| formula | space group | functional | calculated largest energy gap near the Fermi level [eV] | calculated energy gap between occupied and unoccupied states [eV] | experimental value |
|---|---|---|---|---|---|
| SnSrO3 | Imma | TPSSh | 2.912 | 2.912 | SnSrO3 (Pnma): band gap = 3.93 eV |